Calculated properties

Compound & Space group & Theory & Remark & net spin moment [Bohr magnetons per atom] \\
\hline
orthorhombic Au$_2$I$_4$KLi & I222, No. 23 & r2SCAN+rVV10 & - & 0.00 \\
PbS & Immm & DFT-r2SCAN & - & 0.00 \\
orthorhombic C$_2$N$_2$Se$_2$Zn & Fdd2, No. 43 & DFT-r2SCAN & - & 0.00 \\
orthorhombic BF$_4$Li & Cmcm, No. 63 & DFT-r2SCAN & - & 0.00 \\
orthorhombic Cu$_2$O$_3$Sr & Cmmm, No. 65 & vdW-DF-cx & - & 0.00 \\
monoclinic O$_3$Rb$_2$Th & C2/m, No. 12 & DFT-r2SCAN & - & 0.00 \\
orthorhombic FMgNZn & Pmc2$_1$, No. 26 & DFT-r2SCAN & - & 0.00 \\
orthorhombic TcY$_2$Zr & Pnma, No. 62 & DFT-r2SCAN & - & 0.00 \\
orthorhombic O$_2$Sb$_2$Te & Fmm2, No. 42 & DFT-r2SCAN & - & 0.00 \\
tetragonal Be$_2$PdS$_3$ & P4$_2$/mmc, No. 131 & DFT-HSE06 & - & 0.00 \\
monoclinic GeNa$_2$S$_2$ & P2$_1$/m, No. 11 & DFT-r2SCAN & - & 0.00 \\
tetragonal Ga$_4$NbNi$_5$ & P4/nmm, No. 129 & DFT-r2SCAN & - & 0.00 \\
PbZn4Te5 & P3m1 & DFT-r2SCAN & - & 0.00 \\
tetragonal LiMgPd$_2$Sb$_2$ & I-42d, No. 122 & DFT-r2SCAN & - & 0.00 \\
tetragonal HfO$_4$Rb$_2$Sr & I-4, No. 82 & DFT-r2SCAN & - & 0.00 \\
tetragonal InPS$_4$ & I-4, No. 82 & optB86b-vdW & - & 0.00 \\
trigonal BaGaHPb & P3m1, No. 156 & DFT-PBE & - & 0.00 \\
orthorhombic Cl$_2$Ge & Pnma, No. 62 & rev-vdW-DF2 & - & 0.00 \\
hexagonal NaO$_2$Ta & P6$_3$/mmc, No. 194 & DFT-r2SCAN & - & 0.00 \\
tetragonal CuLa$_2$ & I4/mcm, No. 140 & DFT-r2SCAN & the magnetic order is undecided & 0.16 \\
BaHg2Bi2 & P-3m1 & r2SCAN+rVV10 & - & 0.00 \\
C3H & P63/mcm & DFT-r2SCAN & - & 0.00 \\
triclinic Cl$_{10}$Hf$_3$ & P-1, No. 2 & DFT-PBEsol & - & 0.00 \\
orthorhombic C$_2$GaLiN$_4$ & C222, No. 21 & rev-vdW-DF2 & - & 0.00 \\